Simulation summary

* Au1 Cu1 Ga1 In1 Se4 (I-4, no. 82): HSE06 cell volume per atom 24.7 Å³ per atom
* Sn5GeSi4C2 (Cm), +2% biaxial strain in the (001) plane: HSE06 cell volume per atom 22.3 Å³ per atom
* Ag1 Cu1 Ge1 S1 Se3 Sr1 (P1, no. 1): PBEsol cell volume per atom 22.9 Å³ per atom
* Al1 C1 Sc2 (P6$_{3}$/mmc, no. 194): r²SCAN+rVV10 cell volume per atom 17.6 Å³ per atom
* Br1 Cl2 K1 (R-3m, no. 166): LDA cell volume per atom 25.4 Å³ per atom
* Hf2 Mo1 (Cmcm, no. 63), uniaxial [010] strain of +1%: MACE-MPA-0 (machine-learned potential) cell volume per atom 19.9 Å³ per atom
* OsOCl2 (Immm): HSE06+D3(BJ) cell volume per atom 18.0 Å³ per atom
* La1 Na1 Se1 Te1 (R-3m, no. 166): HSE06 cell volume per atom 32.1 Å³ per atom
* Ge2 Nb1 (I4/mmm, no. 139): r²SCAN+SOC cell volume per atom 16.3 Å³ per atom
* Ag2HgGeTe2S2 (C2): PBEsol cell volume per atom 26.3 Å³ per atom
* Sc2AlSi2 (Immm): HSEsol cell volume per atom 17.1 Å³ per atom
* Mg1 Se5 Zn4 (I-4, no. 82): r²SCAN+D3(BJ)-ATM cell volume per atom 23.1 Å³ per atom
* Ge1 Rh2 Ti1 (I4/mmm, no. 139): HSE06 cell volume per atom 13.9 Å³ per atom
* L12 FePd$_{3}$, external pressure of 7.5 GPa: PBEsol cell volume per atom 13.5 Å³ per atom
* LaCoBN (P4/nmm): PET-OMAD-S (machine-learned potential) cell volume per atom 12.5 Å³ per atom
* Ge3Pb2C3 (Fmm2): LDA cell volume per atom 16.4 Å³ per atom